P63mc ZnO(11-20) on F-43m AlP(110) by r2SCAN+rVV10 -> ideal work of separation (W_sep) 1.56 J/m², shortest nearest-neighbor distance across the interface 1.76 Å, interfacial dipole -0.584 eV